Calculated properties

formula & space group & system & functional & remark & result \\
\hline
trigonal cesium lithium chromium bromide (Cs$_2$LiCrBr$_6$) & P$\bar{3}$m1 & (10$\bar{1}$0) facet, 12.9 Å film & PBEsol+DMFT & - & largest lasting moment of a d shell in the paramagnet 3.161 μB; largest instantaneous moment of a d shell 3.331 μB \\
tetragonal Ru$_3$CoAl$_4$ intermetallic & P4/mmm & - & PBEsol+DMFT & - & largest lasting moment of a d shell in the paramagnet 0.149 μB; largest instantaneous moment of a d shell 1.389 μB \\
tetragonal ordered TiIn$_{0.5}$Ga$_{0.5}$ & P4/mmm & - & PBEsol+DMFT & - & largest lasting moment of a d shell in the paramagnet 0.276 μB; largest instantaneous moment of a d shell 1.653 μB; mass enhancement of the quasiparticles 1.306 \\
Mg2FeCo3 & R-3m & neutral Fe vacancy, 24-atom cell & PBEsol+DMFT & - & largest lasting moment of a d shell in the paramagnet 1.896 μB; largest instantaneous moment of a d shell 2.366 μB \\
hexagonal tantalum niobium molybdenum sulfide (TaNb$_2$MoS$_8$) & P$\bar{6}$m2 & neutral Nb interstitial (Nb$_{i}$), 48-atom cell & PBEsol+DMFT & - & largest lasting moment of a d shell in the paramagnet 0.245 μB; largest instantaneous moment of a d shell 1.748 μB \\
Fe2Pd6Ag & C2/m & (001) surface, 7.6 Å film & PBEsol+DMFT & - & largest lasting moment of a d shell in the paramagnet 3.128 μB; largest instantaneous moment of a d shell 3.199 μB \\
orthorhombic titanium iron arsenide (Ti$_4$Fe$_2$As$_3$) & Amm2 & (010) facet, 16.6 Å film & PBEsol+DMFT & - & largest lasting moment of a d shell in the paramagnet 2.279 μB; largest instantaneous moment of a d shell 2.568 μB \\
RuSn2 & I4/mcm & - & PBEsol+DMFT & - & largest lasting moment of a d shell in the paramagnet 0.117 μB; largest instantaneous moment of a d shell 1.451 μB \\
MnRhP & P-62m & As substituting for P (next to 3 Mn and 6 Rh), 1 in 9 & PBEsol+DMFT & - & largest lasting moment of a d shell in the paramagnet 3.345 μB; largest instantaneous moment of a d shell 3.534 μB \\
rhombohedral ordered Mn$_3$Si$_{0.5}$Ge$_{1.5}$ & R3m & - & PBEsol+DMFT & - & largest lasting moment of a d shell in the paramagnet 2.144 μB; largest instantaneous moment of a d shell 2.772 μB \\
tetragonal TaNbFe$_2$Co$_2$Ga$_2$ & P$\bar{4}$m2 & - & PBEsol+DMFT & - & largest lasting moment of a d shell in the paramagnet 0.575 μB; largest instantaneous moment of a d shell 1.758 μB; mass enhancement of the quasiparticles 1.853 \\
tetragonal calcium cobalt platinum silicide (Ca$_2$CoPt$_3$Si$_4$) & P$\bar{4}$m2 & neutral antisite Co on the Si sublattice (Co$_{Si}$) (site 2 of 3), 30-atom cell & PBEsol+DMFT & - & largest lasting moment of a d shell in the paramagnet 1.003 μB; largest instantaneous moment of a d shell 1.656 μB \\
orthorhombic IrCo$_6$Pt intermetallic & Pmmm & neutral Co monovacancy (V$_{Co}$) (site 3 of 3), 32-atom cell & PBEsol+DMFT & - & largest lasting moment of a d shell in the paramagnet 1.042 μB; largest instantaneous moment of a d shell 1.696 μB \\
anti-ThCr2Si2-type La$_2$BiO$_2$ & - & Nb on the La site (Nb$_{La}$), 1 in 10 & PBEsol+DMFT & - & largest lasting moment of a d shell in the paramagnet 0.299 μB; largest instantaneous moment of a d shell 1.493 μB \\
tetragonal NbCrPt$_6$ intermetallic & P4/mmm & Fe on the Cr site (Fe$_{Cr}$), 1 in 4 & PBEsol+DMFT & - & largest lasting moment of a d shell in the paramagnet 4.051 μB; largest instantaneous moment of a d shell 4.183 μB \\
tetragonal manganese ruthenium arsenide (MnRu$_2$As) & P4/mmm & neutral antisite As on the Ru sublattice (As$_{Ru}$), 32-atom cell & PBEsol+DMFT & - & largest lasting moment of a d shell in the paramagnet 3.440 μB; largest instantaneous moment of a d shell 3.623 μB \\
tetragonal LaMn$_2$BSi$_2$ & P4/mmm & Al on the Si site (Al$_{Si}$), 1 in 8 & PBEsol+DMFT & - & largest lasting moment of a d shell in the paramagnet 0.754 μB; largest instantaneous moment of a d shell 2.002 μB \\
tetragonal hafnium vanadium nitride (Hf$_4$VN$_4$) & I4/m & (100) facet, 10.3 Å film & PBEsol+DMFT & - & largest lasting moment of a d shell in the paramagnet 0.821 μB; largest instantaneous moment of a d shell 1.979 μB; mass enhancement of the quasiparticles 1.496 \\
rutile molybdenum dioxide & P4$_2$/mnm & (101) facet, 7.8 Å film & PBEsol+DMFT & - & largest lasting moment of a d shell in the paramagnet 0.636 μB; largest instantaneous moment of a d shell 1.751 μB; mass enhancement of the quasiparticles 1.664 \\
orthorhombic Pb$_3$O$_4$ (red lead) & Pbam & vanadium on the Pb site (site 1 of 2), 1 in 12 & PBEsol+DMFT & - & largest lasting moment of a d shell in the paramagnet 0.096 μB; largest instantaneous moment of a d shell 1.489 μB \\
alpha-CuP$_2$O$_4$H$_4$ & - & - & PBEsol+DMFT & - & largest lasting moment of a d shell in the paramagnet 0.928 μB; largest instantaneous moment of a d shell 0.970 μB \\
LaCo2SiP & I4mm & - & PBEsol+DMFT & - & largest lasting moment of a d shell in the paramagnet 0.406 μB; largest instantaneous moment of a d shell 1.417 μB \\
monoclinic Fe$_2$RuNi$_2$Cu intermetallic & C2 & - & PBEsol+DMFT & - & largest lasting moment of a d shell in the paramagnet 2.092 μB; largest instantaneous moment of a d shell 2.502 μB \\
orthorhombic CaNi$_3$PdGa$_6$ intermetallic & Amm2 & - & PBEsol+DMFT & - & largest lasting moment of a d shell in the paramagnet 0.064 μB; largest instantaneous moment of a d shell 0.974 μB; mass enhancement of the quasiparticles 1.135 \\
hexagonal Mn$_3$Ge & P6$_3$/mmc & W on the Ge site (W$_{Ge}$), 1 in 6 & PBEsol+DMFT & - & largest lasting moment of a d shell in the paramagnet 2.894 μB; largest instantaneous moment of a d shell 3.234 μB \\
O3-cobalt dioxide & - & - & PBEsol+DMFT & - & largest lasting moment of a d shell in the paramagnet 0.626 μB; largest instantaneous moment of a d shell 1.549 μB; mass enhancement of the quasiparticles 1.845 \\
orthorhombic HRhS$_2$ & Pmn2$_1$ & - & PBEsol+DMFT & - & largest lasting moment of a d shell in the paramagnet 0.000 μB; largest instantaneous moment of a d shell 1.172 μB \\
orthorhombic NiTeO$_4$ & Imma & (110) facet, 6.4 Å film & PBEsol+DMFT & not the ground state & largest lasting moment of a d shell in the paramagnet 1.011 μB; largest instantaneous moment of a d shell 1.372 μB \\
tetragonal gallium iron nitride (Ga$_7$FeN) & I4mm & - & PBEsol+DMFT & - & largest lasting moment of a d shell in the paramagnet 2.240 μB; largest instantaneous moment of a d shell 2.545 μB \\
orthorhombic Ti$_3$RePd$_{10}$Cu$_2$ intermetallic & Pmmm & - & PBEsol+DMFT & - & largest lasting moment of a d shell in the paramagnet 0.550 μB; largest instantaneous moment of a d shell 1.660 μB; mass enhancement of the quasiparticles 1.241 \\
trigonal Ti$_2$CF$_2$ & P$\bar{3}$m1 & free-standing 2D crystal, 3 layers & PBEsol+DMFT & - & largest lasting moment of a d shell in the paramagnet 0.121 μB; largest instantaneous moment of a d shell 1.474 μB; mass enhancement of the quasiparticles 1.203 \\
monoclinic PdRh$_3$Ni intermetallic & Cm & - & PBEsol+DMFT & - & largest lasting moment of a d shell in the paramagnet 0.290 μB; largest instantaneous moment of a d shell 1.305 μB; mass enhancement of the quasiparticles 1.456 \\